Task: estimate the DFT (PBEsol) result for a neutral rubidium vacancy (site 1 of 2) in Rb₂Mo₃As₃ in P6̄m2, No. 187 (relative to the pure elements, supercell of 32 atoms) (remark: doubtful).
Answer: defect formation enthalpy ΔH_f 1.74 eV